Calculated properties

1. iPrOH adsorbed on bare Co(0001), coverage 1.19 × 10¹⁴ cm⁻², molecular state: r2SCAN+rVV10 sum of the net atomic Bader charges over the adsorbate -0.01 e, change in surface work function due to the adsorbate -1.12 eV, adsorbate spin magnetic moment from Hirshfeld partitioning (absolute value) 0.03 μB
2. alpha-Al₂O₃ (space group R3̄c), Pd in an interstitial position (Pdᵢ), best-case growth conditions for incorporation, μ_Pd = 0 eV with the elemental standard state as zero: r2SCAN with HSE06 band edges (remark: a lower state may be missing; the guest may have taken a host atom's site; an unsure finite-size correction; not checked against measurements) energy of formation for net charge +4 with the electron chemical potential at the VBM -2.73 eV, energy of formation for net charge +3 with the electron chemical potential at the VBM -0.94 eV
3. zinc blende SiGe, Re substituting for Si (Re_{Si}), alloy with ordered site occupancy, spin-only moment 1 μ_B at charge state 0, 0 μ_B at charge state -1: HISS configuration-coordinate difference ΔQ between the q = 0 and q = -1 equilibrium geometries 0.75 amu^½ Å, largest atomic displacement between the 0 and -1 charge states 0.03 Å
4. a 5-atom Pd cluster on bare TiN(100), lowest form found, unreacted with the surface: r2SCAN+rVV10 (remark: this method missed its lab check) E_bind per atom, free-atom reference (positive = stable) 3.59 eV, reaction energy for dissociation into adsorbed fragments of 3 and 2 atoms 1.67 eV
5. H-covered 4H-SiC(11-20), neutral Sn atom on Si's site, 1.07 nm² cell: r2SCAN+rVV10 mean length of the Sn atom's bonds to the host (in the top atomic layer) 2.74 Å, mean length of the Sn atom's bonds to the host (in the second atomic layer) 2.11 Å, mean length of the Sn atom's bonds to the host (in the third atomic layer) 2.10 Å, mean length of the Sn atom's bonds to the host (in the fourth atomic layer) 2.09 Å, mean length of the Sn atom's bonds to the host (in the fifth atomic layer) 2.09 Å
6. cyclo[CCCHCHCH](ads) → CHCHCHCC(ads) on the Si-terminated (111) surface of CoSi₂: RPBE//rev-vdW-DF2 transition-state energy relative to the adsorbed reactant 1.55 eV
7. gas-phase reaction between OsO₄ and HCl yielding the addition product OsO₃(OH)Cl: PBE0-D3(BJ)//ωB97X-D3(BJ) (remark: not checked against measurements) ΔH‡ (298 K, singlet path, vs. separated reactants) 78.2 kJ mol⁻¹
8. an isolated pair of neutral Mo and Tc atoms, lowest electronic state found, relative to the separate atoms: scalar-relativistic r2SCAN (remark: not checked against measurements; r2SCAN's free Tc atom has a configuration that isn't the lowest in CCSD(T)) interatomic potential energy U(r) at r = 1.6 Å 2.315 eV, interatomic potential energy U(r) at r = 1.8 Å -2.112 eV, interatomic potential energy U(r) at r = 2 Å -2.771 eV